{"formula": "V4CrRu", "sg": "Cmmm, No. 65", "xc": "r²SCAN", "density of electronic states at ε_F [per eV per atom]": 0.44}
{"formula": "Ta3Nb2B6", "sg": "Cmmm, No. 65", "xc": "r²SCAN", "density of electronic states at ε_F [per eV per atom]": 0.25}
{"formula": "YNi2Al2", "sg": "I4/mmm, No. 139", "xc": "r²SCAN", "density of electronic states at ε_F [per eV per atom]": 0.71}
{"formula": "Pd5Au5Al2", "sg": "C2/m", "xc": "r²SCAN", "density of electronic states at ε_F [per eV per atom]": 0.33}
{"formula": "La2RuRh3", "sg": "P63/mmc, No. 194", "xc": "r²SCAN", "density of electronic states at ε_F [per eV per atom]": 0.48}
{"formula": "Mg4RuIrSi2", "sg": "P-6m2, No. 187", "xc": "r²SCAN", "density of electronic states at ε_F [per eV per atom]": 0.43}
{"formula": "In4Sn5Bi", "sg": "P4/mmm, No. 123", "xc": "r²SCAN", "density of electronic states at ε_F [per eV per atom]": 0.46}
{"formula": "Cs2CrI4", "sg": "I4/mmm, No. 139", "xc": "r2SCAN+U+rVV10", "density of electronic states at ε_F [per eV per atom]": 0.11}
{"formula": "TaSeS", "sg": "R3m, No. 160", "xc": "r2SCAN+rVV10", "density of electronic states at ε_F [per eV per atom]": 0.52}
{"formula": "MnPd4Bi", "sg": "C2/m, No. 12", "xc": "r²SCAN", "density of electronic states at ε_F [per eV per atom]": 0.49}
{"formula": "CaPtIn6", "sg": "P4/mmm, No. 123", "xc": "r²SCAN", "density of electronic states at ε_F [per eV per atom]": 0.31}
{"formula": "TaTe4", "sg": "P4/mcc", "xc": "r2SCAN+rVV10", "density of electronic states at ε_F [per eV per atom]": 0.28}
{"formula": "Zr4GeN2", "sg": "Cmcm", "xc": "r²SCAN", "density of electronic states at ε_F [per eV per atom]": 0.40}
{"formula": "Ca3MgNi8", "sg": "R3m, No. 160", "xc": "r²SCAN", "density of electronic states at ε_F [per eV per atom]": 0.74}
{"formula": "SrMgAu2Zn2", "sg": "P-3m1", "xc": "r²SCAN", "density of electronic states at ε_F [per eV per atom]": 0.41}
{"formula": "Ca5Pd", "sg": "Pmma, No. 51", "xc": "r²SCAN", "density of electronic states at ε_F [per eV per atom]": 0.79}
{"formula": "indium(II) telluride", "sg": "Fm-3m, No. 225", "xc": "r2SCAN+rVV10", "density of electronic states at ε_F [per eV per atom]": 0.45}
{"formula": "Ca3Au7Ga4", "sg": "C2/m, No. 12", "xc": "r²SCAN", "density of electronic states at ε_F [per eV per atom]": 0.36}
{"formula": "Zr2NiSi", "sg": "P21/m, No. 11", "xc": "r²SCAN", "density of electronic states at ε_F [per eV per atom]": 0.81}
{"formula": "AgCu3S3", "sg": "R-3", "xc": "r²SCAN", "density of electronic states at ε_F [per eV per atom]": 0.77}
{"formula": "BaPdZnSi2", "sg": "I-4m2, No. 119", "xc": "r²SCAN", "density of electronic states at ε_F [per eV per atom]": 0.38}
{"formula": "Y4PtAsS2", "sg": "P2/m, No. 10", "xc": "r²SCAN", "density of electronic states at ε_F [per eV per atom]": 0.49}
{"formula": "Hf2Zr3P2Te4", "sg": "R-3m, No. 166", "xc": "r2SCAN+rVV10", "density of electronic states at ε_F [per eV per atom]": 0.25}
{"formula": "Ag2InSn", "sg": "P4/mmm", "xc": "r²SCAN", "density of electronic states at ε_F [per eV per atom]": 0.32}